Computed values

formula  method  remark  thermochemical reaction threshold ΔE(0 K) [eV]
VO2⁻ + Br dissociation channel of electron attachment to an isolated VO2Br molecule  r²SCAN-D4//ωB97X-D3(BJ)  not checked against measurements; the double hybrid and the other functionals disagree  1.88